Calculated properties

At the PET-MAD-S 1.6 (machine-learned potential) level, hexagonal Mg<sub>5</sub>In [P-62m, no. 189] (under uniaxial strain of +0.75% in the [0001] direction) shows an average volume per atom of 23 Å3/atom.
According to DFT-PBEsol, orthorhombic AgGaOS [Pmm2, no. 25] (-3.6% (010) biaxial strain) has a calculated band gap of 0.0 eV.